## CuMg4O5 [#12], at 600 K
r2SCAN results
frequency at 50% cumulative lattice thermal conductivity: 89 cm⁻¹
frequency at 90% cumulative lattice thermal conductivity: 359 cm⁻¹

## CoPO4 [#20]
r2SCAN+U results
average phonon frequency of the Co atoms: 244 cm⁻¹
average phonon frequency of the P atoms: 612 cm⁻¹
average phonon frequency of the O atoms: 497 cm⁻¹

## dolomite-type MnSn(BO3)2, at 300 K
r2SCAN+U results
lattice thermal conductivity along the a axis: 12 W m⁻¹ K⁻¹
b-direction phonon thermal conductivity kph: 12 W m⁻¹ K⁻¹
phonon thermal conductivity parallel to c: 8.1 W m⁻¹ K⁻¹

## ZnMnO3 [#148], at 600 K
r2SCAN+U results
frequency at 50% cumulative lattice thermal conductivity: 75 cm⁻¹
frequency at 90% cumulative lattice thermal conductivity: 252 cm⁻¹